{"compound": "diamond-cubic germanium", "system": "(P_Ge–H_i) defect complex, at the experimental lattice parameters, charge state 0, C_3v symmetry", "method": "HSE06", "remark": "the structure may be metastable in r2SCAN", "H–Ge bond length at the defect (64-site supercell, single k-point) [Å]": 1.605, "average P–Ge bond length (3 bonds of the defect P, 64-site supercell, single k-point) [Å]": 2.377}
{"compound": "wurtzite GaN", "space_group": "P63mc", "system": "Ge on Ga's site next to interstitial H, charge 0, Cs symmetry", "method": "r2SCAN", "length of the defect's H-Ge bond [Å]": 1.659, "total spin magnetic moment [μ_B]": 0}
{"compound": "zinc-blende SiGe", "space_group": "F-43m", "system": "vacancy of Si next to interstitial H, an ordered alloy, charge +1, C3v symmetry", "method": "PBEsol at r²SCAN's lattice", "remark": "the cell may be too small", "H–Ge bond length at the defect (64-site supercell, single k-point) [Å]": 1.558}